We ran HSE06 on r2SCAN geometries on an O atom (bonded to 2 In and 1 Zn; 2.90 Å from the defect) at interstitial H (charge +1; as a hydroxyl; nearest metals In at 2.7 Å, In at 2.8 Å, Zn at 2.9 Å, In at 3.2 Å and In at 3.6 Å) in amorphous InGaZnO4 of low density (4.75 g/cm³) (remark: such values missed their lab check; a learned potential made the glass; includes a lasting rearrangement of the glass) and found that its quadrupole coupling C_Q of ¹⁷O is 5.78 MHz.